Simulation summary

AlAu<sub>2</sub>Ti<sub>2</sub>Tl (space group P-4m2) by vdW-DF-cx (remark: doubtful: it includes the strain energy of another functional's geometry) => excess enthalpy over a mechanical mixture of F-43m TiAuAl and F-43m TiAuTl -6.281 meV/atom